Calculated properties

Q: What does r²SCAN give for NiPtCuGa (space group F4̄3m)?
A: The Bader partial charge averaged over Ni sites is 0.04 e, the Bader partial charge averaged over Pt sites is -0.96 e, the Bader partial charge averaged over Cu sites is 0.23 e and the Bader partial charge averaged over Ga sites is 0.69 e.

Q: What does r2SCAN shifted to the HSE06 gap give for K₅CmMo₄O₁₆ (space group P2/m)?
A: The principal refractive index at 589 nm (axis inclined 51° to c) is 1.87, the refractive index n along [010] at λ = 589 nm is 1.87 and the RI at 589 nm (vibration direction 35° from a) is 1.90.

Task: estimate the r²SCAN result for Sr₂AlVO₆ (space group Fm3̄m).
Answer: n(Al 3p) per atom summed over filled states 0.6, VBM-referenced center of mass of the occupied Al 3p partial DOS -4.29 eV, n(V 3d) per atom summed over filled states 2.9, VBM-referenced center of mass of the occupied V 3d partial DOS -4.02 eV, n(O 2p) per atom summed over filled states 5.1 and VBM-referenced center of mass of the occupied O 2p partial DOS -2.53 eV

Q: What does r2SCAN+rVV10 give for C₃₂H₂₂CuN₈O₄S₄ (space group P1)?
A: The density of states effective mass for electrons is 3.7 mₑ, the effective DOS Nc (T = 300 K) is 1.8e+20 cm^-3, the energy offset of the next same-spin conduction band is 0.06 eV, the E_CBM(opposite spin) − E_CBM is 0.10 eV, the mh is 14 mₑ and the hole DOS effective mass is 5.4 mₑ.

Q: What does r²SCAN give for Y₄CuBi (space group P2₁/m)?
A: The atomic volume is 28.4 A^3/atom.

Q: What does r²SCAN give for Ti₆IrN (space group P1̄)?
A: The absorptive part ε2 of the interband dielectric function averaged from 800 to 2500 nm is 37.

Q: What does r2SCAN+SOC give for ScHfFe2 (space group Fm-3m)?
A: The MCA constant is 6.08 MJ/m³ and the magnetic anisotropy energy (MAE) is 1.2 meV per magnetic atom.

Q: What does r2SCAN+rVV10 give for C₁₅H₁₄N₂OS₂ (space group P1̄)?
A: The me* along a is 3.4 mₑ and the electron effective mass me* (5° off the b-axis) is 42 mₑ.

Task: estimate the r2SCAN shifted to the HSE06 gap result for FrZn4P3 (space group P4/mmm).
Answer: calculated excess of the optical onset over the energy gap 1.30 eV, lowest photon energy with direct absorption coefficient α_dir ≥ 10 μm⁻¹ 3.03 eV, linear absorption coefficient (direct transitions, 589 nm) 0.85 per μm and η_max of an ideal 0.5 μm thick solar cell (direct transitions only) 11.1 %

Task: estimate the r2SCAN+U shifted to the HSE06 gap result for Cu2AlCrO4 (space group P-3m1).
Answer: refractive index extrapolated to infinite wavelength 2.27, ε_inf 5.16, refractive index n (λ = 589 nm) 2.38, long-wavelength birefringence 0.224, birefringence at a wavelength of 589 nm 0.287 and Abbe number (νd) 15

Task: estimate the r²SCAN result for CuCoTe₆ (space group R3̄).
Answer: crystal density 7.45 g/cc

Task: estimate the r²SCAN result for Sc₃SbO₇ (space group Cmcm).
Answer: band gap pressure coefficient 11.4 meV/GPa, calculated volumetric deformation potential of the energy gap -2.14 eV, calculated aV (lowest direct gap) -2.14 eV and inverse volume compressibility 188 GPa